Compound  Case  Theory  Remark  Result
gas-phase ligand-exchange reaction SiCl(CH3)3 + Si2H6 → SiH(CH3)3 + SiH3SiH2Cl  -  ωB97M-V//ωB97X-D3(BJ)  -  Eckart tunneling factor at the highest transition state (100 °C) 1; Eckart tunneling factor at the highest transition state (200 °C) 1; Eckart tunneling factor at the highest transition state (300 °C) 1; Eckart tunneling factor at the highest transition state (400 °C) 1
the gas-phase silylation AlCl3 + SiH2Cl2 → Al(SiHCl2)Cl2 + HCl  -  ωB97M-V//ωB97X-D3(BJ)  -  Eckart tunneling factor at the highest transition state (100 °C) 1.6; Eckart tunneling factor at the highest transition state (200 °C) 1.3; Eckart tunneling factor at the highest transition state (300 °C) 1.2; Eckart tunneling factor at the highest transition state (400 °C) 1.1
gas-phase reaction HCl + cyclo[NHSiH2NHSiH2] → NH2SiH2NHSiH2Cl  second reactant: a molecular model of a silazane ring of two Si; surface modeled: silicon nitride  ωB97M-V//ωB97X-D3(BJ)  -  Eckart tunneling factor at the highest transition state (100 °C) 1; Eckart tunneling factor at the highest transition state (200 °C) 1; Eckart tunneling factor at the highest transition state (300 °C) 1; Eckart tunneling factor at the highest transition state (400 °C) 1
the gas-phase oxidative addition Rh(acac)(CO) + NH3 → RhH(acac)(NH2)(CO)  acac: acetylacetonate  ωB97M-V//ωB97X-D3(BJ)  -  Eckart tunneling factor at the highest transition state (100 °C) 1.6; Eckart tunneling factor at the highest transition state (200 °C) 1.3; Eckart tunneling factor at the highest transition state (300 °C) 1.2; Eckart tunneling factor at the highest transition state (400 °C) 1.2
gas-phase abstraction Rh(cod)Cp + OH → Rh(cyclo[CH2CH2CHCHCH2CHCHCH])Cp + H2O  cod: 1,5-cyclooctadiene  ωB97M-V//ωB97X-D3(BJ)  -  Eckart tunneling factor at the highest transition state (100 °C) 0.79; Eckart tunneling factor at the highest transition state (200 °C) 0.79; Eckart tunneling factor at the highest transition state (300 °C) 0.80; Eckart tunneling factor at the highest transition state (400 °C) 0.81
the gas-phase reaction TiCl4 + Si(CH3)(OSiH3)3 → Ti(CH3)Cl3 + SiCl(OSiH3)3  second reactant: a molecular model of a methyl; surface modeled: a low-k organosilicate  ωB97M-V//ωB97X-D3(BJ)  another of the model's groups binds in the highest saddle, which may lie too low  Eckart tunneling factor at the highest transition state (100 °C) 1; Eckart tunneling factor at the highest transition state (200 °C) 1; Eckart tunneling factor at the highest transition state (300 °C) 1; Eckart tunneling factor at the highest transition state (400 °C) 1
gas-phase reaction HfI4 + Si(OCH3)(OSiH3)3 → Hf(CH3O)I3 + SiI(OSiH3)3  second reactant: a molecular model of a methoxy group; surface modeled: silica  ωB97M-V//ωB97X-D3(BJ)  another of the model's groups binds in the highest saddle, which may lie too low  Eckart tunneling factor at the highest transition state (100 °C) 1; Eckart tunneling factor at the highest transition state (200 °C) 1; Eckart tunneling factor at the highest transition state (300 °C) 1; Eckart tunneling factor at the highest transition state (400 °C) 1
gas-phase ligand-exchange reaction Nb(CH3O)5 + SiH2Cl2 → Nb(CH3O)4Cl + SiH2ClOCH3  -  ωB97M-V//ωB97X-D3(BJ)  -  Eckart tunneling factor at the highest transition state (100 °C) 1; Eckart tunneling factor at the highest transition state (200 °C) 1; Eckart tunneling factor at the highest transition state (300 °C) 1; Eckart tunneling factor at the highest transition state (400 °C) 1
gas-phase proton-transfer reaction AlF3 + HI → AlF2I + HF  -  ωB97M-V//ωB97X-D3(BJ)  -  Eckart tunneling factor at the highest transition state (100 °C) 1; Eckart tunneling factor at the highest transition state (200 °C) 1; Eckart tunneling factor at the highest transition state (300 °C) 1; Eckart tunneling factor at the highest transition state (400 °C) 1
gas-phase proton-transfer reaction Rh(CH2CHCH2)(CO)2 + N2H4 → Rh(NH2NH)(CO)2 + CH3CHCH2  -  ωB97M-V//ωB97X-D3(BJ)  -  Eckart tunneling factor at the highest transition state (100 °C) 2.4; Eckart tunneling factor at the highest transition state (200 °C) 1.7; Eckart tunneling factor at the highest transition state (300 °C) 1.4; Eckart tunneling factor at the highest transition state (400 °C) 1.3
the gas-phase silylation Ru(CH3)Cp(CO)2 + SiH4 → Ru(SiH3)Cp(CO)2 + CH4  -  ωB97M-V//ωB97X-D3(BJ)  -  Eckart tunneling factor at the highest transition state (100 °C) 1; Eckart tunneling factor at the highest transition state (200 °C) 1; Eckart tunneling factor at the highest transition state (300 °C) 1; Eckart tunneling factor at the highest transition state (400 °C) 1
the gas-phase reaction MoCl5 + Si(OH)(OSiH3)3 → Mo(OH)Cl4 + SiCl(OSiH3)3  second reactant: a molecular model of a lone silanol; surface modeled: silica  ωB97M-V//ωB97X-D3(BJ)  -  Eckart tunneling factor at the highest transition state (100 °C) 1; Eckart tunneling factor at the highest transition state (200 °C) 1; Eckart tunneling factor at the highest transition state (300 °C) 1; Eckart tunneling factor at the highest transition state (400 °C) 1
gas-phase reaction Ti(N(CH3)2)4 + cyclo[CH2SiH2CH2SiH2] → Ti(CH2SiH2CH2SiH2N(CH3)2)(N(CH3)2)3  second reactant: a molecular model of a carbosilane ring of two Si; surface modeled: a low-k organosilicate  ωB97M-V//ωB97X-D3(BJ)  another of the model's groups binds in the highest saddle, which may lie too low  Eckart tunneling factor at the highest transition state (100 °C) 1; Eckart tunneling factor at the highest transition state (200 °C) 1; Eckart tunneling factor at the highest transition state (300 °C) 1; Eckart tunneling factor at the highest transition state (400 °C) 1
gas-phase ligand-exchange reaction AlH(CH3)2 + Zn(C2H5)2 → AlH(C2H5)(CH3) + Zn(C2H5)(CH3)  -  ωB97M-V//ωB97X-D3(BJ)  -  Eckart tunneling factor at the highest transition state (100 °C) 1; Eckart tunneling factor at the highest transition state (200 °C) 1; Eckart tunneling factor at the highest transition state (300 °C) 1; Eckart tunneling factor at the highest transition state (400 °C) 1
gas-phase ligand exchange WH2Cp2 + AlH3 → WH3Cp + AlH2Cp  -  ωB97M-V//ωB97X-D3(BJ)  -  Eckart tunneling factor at the highest transition state (100 °C, singlet path) 1; Eckart tunneling factor at the highest transition state (200 °C, singlet path) 1; Eckart tunneling factor at the highest transition state (300 °C, singlet path) 1; Eckart tunneling factor at the highest transition state (400 °C, singlet path) 1
abstraction reaction Al(C2H5)3 + OH → Al(CH3CH)(C2H5)2 + H2O in the gas phase  -  ωB97M-V//ωB97X-D3(BJ)  -  Eckart tunneling factor at the highest transition state (100 °C) 1; Eckart tunneling factor at the highest transition state (200 °C) 1; Eckart tunneling factor at the highest transition state (300 °C) 1; Eckart tunneling factor at the highest transition state (400 °C) 1
gas-phase ligand-exchange reaction WF6 + AlI3 → WF5I + AlFI2  -  ωB97M-V//ωB97X-D3(BJ) (ωB97X-V for some structures)  -  Eckart tunneling factor at the highest transition state (100 °C) 1; Eckart tunneling factor at the highest transition state (200 °C) 1; Eckart tunneling factor at the highest transition state (300 °C) 1; Eckart tunneling factor at the highest transition state (400 °C) 1
gas-phase ligand-exchange reaction SiH2I2 + AlCl3 → SiHClI2 + AlHCl2  -  ωB97M-V//ωB97X-D3(BJ)  -  Eckart tunneling factor at the highest transition state (100 °C) 1; Eckart tunneling factor at the highest transition state (200 °C) 1; Eckart tunneling factor at the highest transition state (300 °C) 1; Eckart tunneling factor at the highest transition state (400 °C) 1
gas-phase oxidative addition Ru(cod)(CO)2 + H2 → RuH2(cod)(CO)2  cod: 1,5-cyclooctadiene  ωB97M-V//ωB97X-D3(BJ)  -  Eckart tunneling factor at the highest transition state (100 °C) 1; Eckart tunneling factor at the highest transition state (200 °C) 1; Eckart tunneling factor at the highest transition state (300 °C) 1; Eckart tunneling factor at the highest transition state (400 °C) 1
gas-phase proton-transfer reaction SiCl4 + HI → SiCl3I + HCl  -  ωB97M-V//ωB97X-D3(BJ)  -  Eckart tunneling factor at the highest transition state (100 °C) 1.1; Eckart tunneling factor at the highest transition state (200 °C) 1.1; Eckart tunneling factor at the highest transition state (300 °C) 1.1; Eckart tunneling factor at the highest transition state (400 °C) 1
gas-phase oxidative addition Pt(CH3)2(cod) + NH3 → PtH(CH3)2(NH2)(cod)  cod: 1,5-cyclooctadiene  ωB97M-V//ωB97X-D3(BJ)  -  Eckart tunneling factor at the highest transition state (100 °C) 2.2; Eckart tunneling factor at the highest transition state (200 °C) 1.6; Eckart tunneling factor at the highest transition state (300 °C) 1.4; Eckart tunneling factor at the highest transition state (400 °C) 1.3
homogeneous gas-phase silylation step Rh(CH2CHCH2)3 + SiH2Cl2 → Rh(CH2CHCH2)2(SiHCl2) + CH3CHCH2  -  ωB97M-V//ωB97X-D3(BJ)  -  Eckart tunneling factor at the highest transition state (100 °C) 1.5; Eckart tunneling factor at the highest transition state (200 °C) 1.3; Eckart tunneling factor at the highest transition state (300 °C) 1.2; Eckart tunneling factor at the highest transition state (400 °C) 1.1
the gas-phase reaction Hf(MeCp)2(CH3)2 + Si(NH2)4 → Hf(NHSi(NH2)3)(MeCp)(CH3)2 + MeCpH  second reactant: a molecular model of an amino group; surface modeled: silicon nitride; MeCpH: 1-methylcyclopentadiene  ωB97M-V//ωB97X-D3(BJ)  another of the model's groups binds in the highest saddle, which may lie too low  Eckart tunneling factor at the highest transition state (100 °C) 5.8; Eckart tunneling factor at the highest transition state (200 °C) 2.7; Eckart tunneling factor at the highest transition state (300 °C) 1.9; Eckart tunneling factor at the highest transition state (400 °C) 1.6
abstraction reaction SiCl(CH3)3 + SiH3 → Si(CH3)3 + SiH3Cl in the gas phase  -  ωB97M-V//ωB97X-D3(BJ)  -  Eckart tunneling factor at the highest transition state (100 °C) 1; Eckart tunneling factor at the highest transition state (200 °C) 1; Eckart tunneling factor at the highest transition state (300 °C) 1; Eckart tunneling factor at the highest transition state (400 °C) 1